{"compound": "rhombohedral Ni2AuSn4", "space_group": "R-3m, no. 166", "system": "(10-11) surface orientation, [-12-10] transport direction, no grain boundaries, purely diffuse surface scattering", "method": "r2SCAN + a Boltzmann size-effect model", "remark": "not checked against measurements; its bulk resistivity comes from a calculation that missed its lab check", "295 K resistivity of a square nanowire, 5 nm × 5 nm cross-section [micro-ohm cm]": 29.6, "295 K resistivity of a square nanowire, 10 nm × 10 nm cross-section [micro-ohm cm]": 18.6, "295 K resistivity of a square nanowire, 20 nm × 20 nm cross-section [micro-ohm cm]": 13.1}
{"compound": "monoclinic Ni3Sn4", "space_group": "C2/m, no. 12", "system": "(110) surface orientation, [001] transport direction, no grain boundaries, purely diffuse surface scattering", "method": "r2SCAN + a Boltzmann size-effect model", "remark": "not checked against measurements; its bulk resistivity comes from a calculation that missed its lab check", "295 K resistivity of a square nanowire, 5 nm × 5 nm cross-section [micro-ohm cm]": 33.8, "295 K resistivity of a square nanowire, 10 nm × 10 nm cross-section [micro-ohm cm]": 24.4, "295 K resistivity of a square nanowire, 20 nm × 20 nm cross-section [micro-ohm cm]": 19.4}
{"compound": "orthorhombic Nb5B6", "space_group": "Cmmm, no. 65", "system": "averaged over crystal orientations, single-crystalline, specularity p = 0, a axis shorter than b", "method": "r2SCAN + a Boltzmann size-effect model", "remark": "not checked against measurements; its bulk resistivity comes from a calculation that missed its lab check", "295 K resistivity of a square nanowire, 5 nm × 5 nm cross-section [micro-ohm cm]": 37.4, "295 K resistivity of a square nanowire, 10 nm × 10 nm cross-section [micro-ohm cm]": 24.6, "295 K resistivity of a square nanowire, 20 nm × 20 nm cross-section [micro-ohm cm]": 18.2, "295 K resistivity of a square nanowire, 50 nm × 50 nm cross-section [micro-ohm cm]": 14.4}